Within HISS, an O vacancy in amorphous InGaZnO4 (cooled at 270 K/ps) (168-atom sample no. 8, Fermi level at the conduction band minimum, against ½O2) (remark: a learned potential made the glass; not checked against measurements) is found to have a formation energy at the most stable site in charge state 0 of 2.93 eV.
A surface O atom (bonded to H and Si; accepting an H bond from O, donating an H bond to O; 0.3 Å below the surface's top heavy atom; one of 14 alike) of (0001)-oriented crystalline SiO<sub>2</sub> (α-quartz) with 9.7 geminal surface hydroxyls per nm² was studied in r2SCAN ΔSCF on r2SCAN+rVV10 geometries (remark: its lab check passed, but had no case like this), where its E<sub>B</sub>(O 1s) (E<sub>vac</sub> = 0, calibrated to one experimental line) equals 538.32 eV, its XPS chemical shift of O 1s from the substrate component equals 0.31 eV, its initial-state component of the O 1s binding energy shift with respect to the substrate line equals -0.09 eV and its core-hole screening contribution to the O 1s BE shift relative to the substrate signal equals 0.40 eV.